DFT results

formula  system  functional  remark  result
nitrogen vacancy with O added, close to the interface between SiO2 and Si3N4  1.8 angstroms inside the Si3N4 (amorphous) from interface 1  HSE06  one site in one model; the defect moves or rebonds away from this site; not checked against measurements  detachment energy of oxygen as a free atom, with the charge state staying at +1 7.66 eV; detachment energy of oxygen as a free atom, with the charge state staying at 0 7.55 eV; Eb(O) at EF = EV of a-Si3N4 (vs. free O atom, Eb > 0 means bound) 7.66 eV; O binding energy with EF at midgap of a-Si3N4 (free-atom reference, positive = bound) 7.66 eV
S vacancy plus O close to the interface between amorphous HfO2 and a WS2 monolayer  1.5 Å from interface 1 in monolayer WS2  r2SCAN+rVV10  one site in one model; not checked against measurements  detachment energy of oxygen as a free atom, with the charge state staying at 0 7.44 eV; energy to remove the bound O as a free atom, with EF at the VBM of monolayer WS2 7.44 eV; Eb (>0 bound, free O atom reference) at midgap EF in ML WS2 7.44 eV; atomic O binding energy (positive if bound), EF at the CBM of single-layer WS2 7.06 eV
regular Si-Si bond plus O near the Si4O5N2-on-Si(001) interface  0.1 angstroms inside the Si4O5N2 (amorphous) from interface 2  HSE06  one site in one model; a lower state of another sort isn't counted; the defect moves or rebonds away from this site; not checked against measurements  detachment energy of oxygen as a free atom, with the charge state staying at 0 6.08 eV; Eb vs. free O atom (EF = EV of Si, positive if bound) 6.08 eV; binding energy relative to an isolated O atom with the Fermi level at Si midgap (positive = bound) 6.08 eV; energy gained on binding a free oxygen atom when the Fermi level lies at the conduction band minimum of silicon 6.08 eV